Computed values

Within optB88-vdW, Zn4Au3Ag3 (space group C2/m, No. 12) (remark: doubtful: it includes the strain energy of another functional's geometry) is found to have a mixing energy relative to Au3Zn2 and Ag3Zn2 in the Immm structure of -34.98 meV/atom. Zn4AuAg5 (space group C2, No. 5) was studied in DFT-LDA (remark: doubtful: it includes the strain energy of another functional's geometry), where its mixing energy relative to Au3Zn2 and Ag3Zn2 in the Immm structure equals -7.431 meV/atom.